gallium zinc oxide (amorphous, 1 Ga per 5 Zn), Zn atom (bonded to 4 O; 2.56 Å from the defect) at an O vacancy holding two H (charge +2; as one H on metal and a hydroxyl; the missing O was bonded to 4 Zn; nearest metals Zn at 1.9 Å, Zn at 1.9 Å, Zn at 2.3 Å, Zn at 2.9 Å and Zn at 3.1 Å)
functional: HSE06 on r2SCAN geometries
remark: such values missed their lab check; a learned potential made the glass
zinc-67 quadrupolar coupling C_Q: 25.3 MHz